{"compound": "HfNb2VC4", "space_group": "I4/mmm", "system": "(100)-oriented surface, 4.4 Å thick", "method": "r²SCAN+SOC", "remark": "doubtful: it includes the strain energy of another functional's geometry", "surface energy [J/m2]": 1.64}
{"compound": "Ta5Nb4Pd", "space_group": "P4/mmm", "system": "(110)-oriented surface, 9.3 Å thick", "method": "GGA-PBEsol", "surface energy [J/m2]": 2.43}
{"compound": "Al2VO5", "space_group": "Cmcm", "system": "(001)-oriented surface, 14.3 Å thick", "method": "r²SCAN", "surface energy [J/m2]": 1.06}
{"compound": "MgZrRh", "space_group": "Pnma", "system": "(100) surface, 11.1 Å film", "method": "GGA-PBEsol", "surface energy [J/m2]": 1.92}
{"compound": "Ti3C", "space_group": "Immm", "system": "(100) surface, 9.1 Å film", "method": "HISS", "remark": "doubtful: it includes the strain energy of another functional's geometry", "surface energy [J/m2]": 2.77}
{"compound": "CaY4Rh5", "space_group": "P4/mmm", "system": "(110) surface, 4.8 Å film", "method": "HSE06", "remark": "doubtful: it includes the strain energy of another functional's geometry", "surface energy [J/m2]": 1.19}
{"compound": "Sc4RhAu2Ag", "space_group": "R-3m", "system": "(10-10)-oriented surface, 6.8 Å thick", "method": "HISS", "remark": "doubtful: it includes the strain energy of another functional's geometry", "surface energy [J/m2]": 1.43}
{"compound": "MoPt2Cu", "space_group": "P4/mmm", "system": "(110)-oriented surface, 3.9 Å thick", "method": "GGA-PBEsol", "surface energy [J/m2]": 2.53}
{"compound": "MnAuAg", "space_group": "I4mm", "system": "(110)-oriented surface, 11.7 Å thick", "method": "SevenNet-l3i5 (machine-learned potential)", "surface energy [J/m2]": 0.74}
{"compound": "Y8Ti", "space_group": "I4/mmm", "system": "(101)-oriented surface, 8.8 Å thick", "method": "LDA", "remark": "doubtful: it includes the strain energy of another functional's geometry", "surface energy [J/m2]": 1.18}
{"compound": "Ti2WRh", "space_group": "P4/mmm", "system": "(110)-oriented surface, 8.7 Å thick", "method": "r²SCAN+rVV10", "surface energy [J/m2]": 2.94}
{"compound": "Ir3Co", "space_group": "I4/mmm", "system": "(100)-oriented surface, 5.6 Å thick", "method": "r²SCAN", "surface energy [J/m2]": 3.01}
{"compound": "La2Pd2SiAs", "space_group": "P-6m2", "system": "(11-20)-oriented surface, 4.3 Å thick", "method": "PET-OMAD-S (machine-learned potential)", "surface energy [J/m2]": 1.18}
{"compound": "VNi", "space_group": "P4/mmm", "system": "(110)-oriented surface, 8.8 Å thick", "method": "LDA", "remark": "doubtful: it includes the strain energy of another functional's geometry", "surface energy [J/m2]": 3.20}
{"compound": "LaY3S6", "space_group": "P21/m", "system": "(010) surface, 7.9 Å film", "method": "SG4", "remark": "doubtful: it includes the strain energy of another functional's geometry", "surface energy [J/m2]": 0.81}
{"compound": "ordered In0.5Ga0.5As0.75Sb0.25", "space_group": "Cm", "system": "(010)-oriented surface, 6.3 Å thick", "method": "SevenNet-l3i5 (machine-learned potential)", "surface energy [J/m2]": 0.39}
{"compound": "Nb8Ru", "space_group": "I4/mmm", "system": "(101)-oriented surface, 6.1 Å thick", "method": "GAM", "remark": "doubtful: it includes the strain energy of another functional's geometry", "surface energy [J/m2]": 3.19}
{"compound": "NaCdSbS3", "space_group": "C2/c", "system": "(110)-oriented surface, 8.5 Å thick", "method": "SevenNet-l3i5 (machine-learned potential)", "surface energy [J/m2]": 0.24}
{"compound": "HfGeO4", "space_group": "P4/nbm", "system": "(100)-oriented surface, 12.7 Å thick", "method": "GGA-PBEsol", "surface energy [J/m2]": 1.12}
{"compound": "Ti2W2C3", "space_group": "C2/m", "system": "(001)-oriented surface, 10.3 Å thick", "method": "r²SCAN", "surface energy [J/m2]": 2.77}
{"compound": "ZrO2", "space_group": "C2/m", "system": "(010) surface, 16.3 Å film", "method": "PET-MAD-S 1.6 (machine-learned potential)", "surface energy [J/m2]": 1.49, "experimental value": "ZrO2 (phase not stated): mean surface energy = 0.6 J/m²"}
{"compound": "Y6CoCu5", "space_group": "Immm", "system": "(001)-oriented surface, 7.2 Å thick", "method": "GGA-PBEsol", "surface energy [J/m2]": 1.22}
{"compound": "V", "space_group": "Im-3m", "system": "(0001)-oriented surface, 10.6 Å thick", "method": "PET-OMat-S (machine-learned potential)", "surface energy [J/m2]": 2.69, "experimental value": "V (bcc, Im-3m): mean surface energy = 2.5 J/m²"}
{"compound": "CrRu5", "space_group": "Cm", "system": "(010) surface, 4.0 Å film", "method": "r²SCAN", "surface energy [J/m2]": 3.23}
{"compound": "wurtsalt ZnZrN2", "system": "(11-20)-oriented surface, 8.2 Å thick", "method": "r²SCAN", "surface energy [J/m2]": 1.62}
{"compound": "BaCa2Br6", "space_group": "P-31m", "system": "(11-20)-oriented surface, 11.0 Å thick", "method": "r²SCAN", "surface energy [J/m2]": 0.27}
{"compound": "HfO2", "space_group": "P42/nmc", "system": "(100)-oriented surface, 7.1 Å thick", "method": "r²SCAN", "remark": "doubtful: the cells may differ in a second way, such as a distortion that only some of them made, so their differences needn't come from the stated change", "surface energy [J/m2]": 1.26}
{"compound": "Nb2MoNi", "space_group": "P4/mmm", "system": "(110)-oriented surface, 4.5 Å thick", "method": "GGA-PBEsol", "surface energy [J/m2]": 2.39}
{"compound": "Cd5ZnO6", "space_group": "C2/m", "system": "(010)-oriented surface, 9.8 Å thick", "method": "HISS", "surface energy [J/m2]": 1.34}
{"compound": "Hf2Co3Al", "space_group": "P63/mmc", "system": "(10-10)-oriented surface, 13.0 Å thick", "method": "SevenNet-l3i5 (machine-learned potential)", "surface energy [J/m2]": 2.10}
{"compound": "Ti3Ga", "space_group": "Pm-3m", "system": "(111)-oriented surface, 13.7 Å thick", "method": "HISS", "remark": "doubtful: it includes the strain energy of another functional's geometry", "surface energy [J/m2]": 2.14}
{"compound": "MgCu2SiSe4", "space_group": "I-42m", "system": "(100)-oriented surface, 11.3 Å thick", "method": "GAM", "remark": "doubtful: it includes the strain energy of another functional's geometry", "surface energy [J/m2]": 0.60}